Formula & Case & Theory & Result \\
\hline
bare Rh(111) slab & O atom (bonded to H and C, and to Rh of the surface) of intact adsorbed iPrOH, 1.01 nm⁻² coverage & r2SCAN+rVV10 & bond length O-H 0.97 Å; bond length O-C 1.46 Å; bond length O-Rh (to the surface) 2.22 Å; height above the adsorbate-free surface's top heavy atom 2.3 Å \\
SiH₄* + F* -> SiH₃* + HF* step on the Si-terminated tetragonal WSi₂(112) slab & - & RPBE//rev-vdW-DF2 & activation barrier from the separately adsorbed reactants 2.08 eV \\